Simulation summary

gaseous Zr(MeCp)2Me(OMe)⁺, doublet, cation of: methoxo(methyl)bis(methylcyclopentadienyl)zirconium / ωB97X-D3(BJ) / shortest central atom–ligand distance d(Zr–C): 2.448 angstrom / largest Zr–C separation between centre and ligand: 2.681 angstrom / interatomic distance d(Zr-O): 1.913 angstrom / C-Zr-MeCp angle: 105 degrees / C–Zr–O angle: 85 ° / MeCp-Zr-MeCp angle: 131 degrees
gaseous ZrCp2Cl2 / PBE0-D3(BJ) / minimum Zr-C distance from the central atom to a ligand: 2.493 angstrom / longest Zr–C distance from central atom to ligand: 2.534 angstrom / Zr-L bond length (L bound through Cl): 2.417 angstrom / partial charge on the central Zr from IAO population analysis: 1.25 e / QTAIM charge on the central Zr: 2.18 e
gaseous ZrCpBr⁺, doublet, cation of: bromo(cyclopentadienyl)zirconium / ωB97X-D3(BJ) / shortest central atom–ligand distance d(Zr–C): 2.360 angstrom / largest Zr–C separation between centre and ligand: 2.475 angstrom / interatomic distance d(Zr-Br): 2.473 angstrom / angle at Zr between Br and the center of the Cp ring: 169 °
gaseous ZrCp(NMe2)3, name: (cyclopentadienyl)tris(dimethylamido)zirconium / ωB97X-D3(BJ) / shortest central atom–ligand distance d(Zr–C): 2.515 angstrom / largest Zr–C separation between centre and ligand: 2.559 angstrom / shortest central atom–ligand distance d(Zr–N): 2.046 angstrom / largest Zr–N separation between centre and ligand: 2.062 angstrom / smallest angle subtended at Zr by a Cp centroid and N: 110 ° / θ_max(Cp–Zr–N): 116 °